Simulation summary

[r2SCAN] Bi12SnO20(110) surface (I23) (remark: may be polar): surface energy = 0.70 J/m2
[r2SCAN] Ba6Au3In (P21/m): density = 5.87 g/cm³, energy above competing phases = 39 meV/atom, cohesive energy = 3.07 eV/atom, states at Fermi level = 0.75 per eV per atom